First-principles data

[ωB97M-V//r²SCAN+rVV10] SiO2(101) surface (α-cristobalite) bearing 4.9 OH/nm² as single silanols, reaction O-Hf(NEtMe)(OH)2* + H2O → O-Hf(OH)3* + HNEtMe (co-reactant's ligand exchange; following O-H* + Hf(NEtMe)4 → O-Hf(NEtMe)3* + HNEtMe and then O-Hf(NEtMe)3* + H2O → O-Hf(NEtMe)2(OH)* + HNEtMe and then O-Hf(NEtMe)2(OH)* + H2O → O-Hf(NEtMe)(OH)2* + HNEtMe; the grafted Hf is bonded to one O and one OH of the surface), periodic surface cell, 1.63 nm² (remark: r2SCAN+rVV10 missed its lab check on barriers): activation barrier (from the adsorbed state) = 0.23 eV, transition-state energy (relative to the separated reactants) = -0.49 eV, reverse barrier (from the adsorbed products) = 1.19 eV, overall barrier (largest rise from any state to a later one, desorption included) = 1.12 eV
[rev-vdW-DF2//r²SCAN+rVV10] otherwise clean Si(001)-2×1 with rebonded SB steps, reaction H* + H* → H2(g) (recombinative desorption) at the two atoms of the upper terrace's last dimer (Si-H and Si-H), 4.73 nm² cell (remark: r2SCAN+rVV10 missed its lab check on barriers; the steps were kept buckled, though a level form with spins is lower in some methods): activation barrier = 2.26 eV, reverse barrier (from the adsorbed products) = 0.59 eV